Computed values

Ca2Co2Ir3B4 [Fmmm] was studied in DFT-r2SCAN, where its mean Bader basin volume V_Bader of Ca equals 12.3 Å³, its mean Bader basin volume V_Bader of Co equals 12.3 Å³, its mean Bader basin volume V_Bader of Ir equals 18.4 Å³ and its mean Bader basin volume V_Bader of B equals 9.1 Å³.
Within DFT-r2SCAN, Rh2Zn3Sn2 [P6_3/mmc, no. 194] is found to have a mean Bader basin volume V_Bader of Rh of 19.7 Å³, a mean Bader basin volume V_Bader of Zn of 13.6 Å³ and a mean Bader basin volume V_Bader of Sn of 20.9 Å³.
CaZr4N5 [Immm, no. 71] was studied in DFT-r2SCAN, where its mean Bader basin volume V_Bader of Ca equals 10.5 Å³, its mean Bader basin volume V_Bader of Zr equals 11.6 Å³ and its mean Bader basin volume V_Bader of N equals 13.4 Å³.
Within r²SCAN+rVV10, Ba2ZnBi3 [Pmm2, no. 25] is found to have a mean Bader basin volume V_Bader of Ba of 31.1 Å³, a mean Bader basin volume V_Bader of Zn of 25.8 Å³ and a mean Bader basin volume V_Bader of Bi of 44.2 Å³.
Within DFT-r2SCAN, MgCo2Ga [P4/mmm, no. 123] is found to have a mean Bader basin volume V_Bader of Mg of 4.9 Å³, a mean Bader basin volume V_Bader of Co of 15.9 Å³ and a mean Bader basin volume V_Bader of Ga of 14.7 Å³.
Within DFT-r2SCAN, La2Pt3AgGe4 [P-4m2, no. 115] is found to have a mean Bader basin volume V_Bader of La of 21.4 Å³, a mean Bader basin volume V_Bader of Pt of 23.4 Å³, a mean Bader basin volume V_Bader of Ag of 18.9 Å³ and a mean Bader basin volume V_Bader of Ge of 16.5 Å³.
Within DFT-r2SCAN, Rh2Al [Pnma] is found to have a mean Bader basin volume V_Bader of Rh of 17.8 Å³ and a mean Bader basin volume V_Bader of Al of 5.1 Å³.
Within DFT-r2SCAN, Ba3InGe [C2/m, no. 12] is found to have a mean Bader basin volume V_Bader of Ba of 34.5 Å³, a mean Bader basin volume V_Bader of In of 52.9 Å³ and a mean Bader basin volume V_Bader of Ge of 44.6 Å³.
MgPd3In2 [P-3m1, no. 164] was studied in DFT-r2SCAN, where its mean Bader basin volume V_Bader of Mg equals 5.7 Å³, its mean Bader basin volume V_Bader of Pd equals 20.7 Å³ and its mean Bader basin volume V_Bader of In equals 16.9 Å³.
Co4Si5 [P2_1/m, no. 11] was studied in DFT-r2SCAN, where its mean Bader basin volume V_Bader of Co equals 12.3 Å³ and its mean Bader basin volume V_Bader of Si equals 11.5 Å³.
Cs3HfF7 [Cm, no. 8] was studied in DFT-r2SCAN, where its mean Bader basin volume V_Bader of Cs equals 36.7 Å³, its mean Bader basin volume V_Bader of Hf equals 9.5 Å³ and its mean Bader basin volume V_Bader of F equals 16.2 Å³.
Rh6CuGa5 [Cmmm] was studied in DFT-r2SCAN, where its mean Bader basin volume V_Bader of Rh equals 16.0 Å³, its mean Bader basin volume V_Bader of Cu equals 10.6 Å³ and its mean Bader basin volume V_Bader of Ga equals 10.7 Å³.
Within r²SCAN+rVV10, Cs2MnPu2Se6 [C2/m, no. 12] is found to have a mean Bader basin volume V_Bader of Cs of 38.2 Å³, a mean Bader basin volume V_Bader of Mn of 12.7 Å³, a mean Bader basin volume V_Bader of Pu of 20.1 Å³ and a mean Bader basin volume V_Bader of Se of 36.1 Å³.
CoSbTe [Pmn2_1, no. 31] was studied in DFT-r2SCAN, where its mean Bader basin volume V_Bader of Co equals 13.0 Å³, its mean Bader basin volume V_Bader of Sb equals 23.7 Å³ and its mean Bader basin volume V_Bader of Te equals 26.1 Å³.
Within r²SCAN+rVV10, C8H3B2Br4MnO3 [P-1, no. 2] is found to have a mean Bader basin volume V_Bader of Mn of 9.1 Å³, a mean Bader basin volume V_Bader of H of 6.2 Å³, a mean Bader basin volume V_Bader of B of 4.0 Å³, a mean Bader basin volume V_Bader of C of 10.8 Å³, a mean Bader basin volume V_Bader of O of 20.4 Å³ and a mean Bader basin volume V_Bader of Br of 38.8 Å³.
Within DFT-r2SCAN, Sc2Zn16In [R3m, no. 160] is found to have a mean Bader basin volume V_Bader of Sc of 12.9 Å³, a mean Bader basin volume V_Bader of Zn of 15.3 Å³ and a mean Bader basin volume V_Bader of In of 20.8 Å³.
Within r²SCAN+rVV10, TiGeSe6 [C2/m, no. 12] is found to have a mean Bader basin volume V_Bader of Ti of 9.4 Å³, a mean Bader basin volume V_Bader of Ge of 16.9 Å³ and a mean Bader basin volume V_Bader of Se of 26.9 Å³.
Within DFT-r2SCAN, Hf2P [Pnnm, no. 58] is found to have a mean Bader basin volume V_Bader of Hf of 16.7 Å³ and a mean Bader basin volume V_Bader of P of 21.5 Å³.
Within r²SCAN+rVV10, Li4Y3ScTe8 [R-3m] is found to have a mean Bader basin volume V_Bader of Li of 4.3 Å³, a mean Bader basin volume V_Bader of Y of 16.1 Å³, a mean Bader basin volume V_Bader of Sc of 12.1 Å³ and a mean Bader basin volume V_Bader of Te of 45.9 Å³.
Within DFT-r2SCAN, Zr2Ni5Ir [Pbam, no. 55] is found to have a mean Bader basin volume V_Bader of Zr of 11.8 Å³, a mean Bader basin volume V_Bader of Ni of 12.8 Å³ and a mean Bader basin volume V_Bader of Ir of 18.8 Å³.
Within DFT-r2SCAN, NiPd3Ga4 [R3, no. 146] is found to have a mean Bader basin volume V_Bader of Ni of 13.0 Å³, a mean Bader basin volume V_Bader of Pd of 16.8 Å³ and a mean Bader basin volume V_Bader of Ga of 12.5 Å³.
Within DFT-r2SCAN, Hf4CO [P21/c] is found to have a mean Bader basin volume V_Bader of Hf of 17.5 Å³, a mean Bader basin volume V_Bader of C of 14.1 Å³ and a mean Bader basin volume V_Bader of O of 10.2 Å³.
Within DFT-r2SCAN, Mg2FeRuAs2 [C2/m, no. 12] is found to have a mean Bader basin volume V_Bader of Mg of 6.2 Å³, a mean Bader basin volume V_Bader of Fe of 12.9 Å³, a mean Bader basin volume V_Bader of Ru of 19.1 Å³ and a mean Bader basin volume V_Bader of As of 27.7 Å³.
Within DFT-r2SCAN, Cs2Sn(PO4)2 [P-3, no. 147] is found to have a mean Bader basin volume V_Bader of Cs of 35.1 Å³, a mean Bader basin volume V_Bader of Sn of 9.5 Å³, a mean Bader basin volume V_Bader of P of 2.8 Å³ and a mean Bader basin volume V_Bader of O of 16.1 Å³.